Computed values

Compound  Space group  Functional  Density of states within about 0.4 eV of the Fermi level [states/eV per atom]
Sr5Ga2  C2/c  HSE06  0.767